DFT results

formula	space group	method	theoretical VBM–CBM gap [eV]
Y3PtO	Cmcm	r²SCAN	0.00
AsS2	P21	r2SCAN+rVV10	1.43